Simulation summary

* MnFe₁₄Co (space group Cmmm, no. 65), +1% uniaxial strain along [100]: DFT-PBEsol total magnetic moment per atom 2.06 μB per atom